Calculated properties

Crystal & Space group & Functional & ΔE_f [eV atom⁻¹] & measured \\
\hline
ilmenite-type MnGeO3 & No. 148 & r2SCAN+U & -2.00 & - \\
RuY3Ge2 & No. 62 & DFT-PBEsol & -0.77 & - \\
HfSe2S & No. 2 & rev-vdW-DF2 & -1.14 & - \\
orthorhombic Ba2SiO4 & No. 62 & DFT-r2SCAN & -3.27 & formation enthalpy -544.8 kcal/mol \\
VTi3O8 & No. 21 & r2SCAN+U & -2.98 & - \\
AlNaS2 & No. 122 & DFT-r2SCAN & -1.42 & - \\
α-quartz BeF2 & - & r2SCAN0 & -3.60 & formation enthalpy -1026.8 kJ/mol (quartz type, 298 K) \\
Pt3Sc2Ca & No. 123 & DFT-r2SCAN & -1.22 & - \\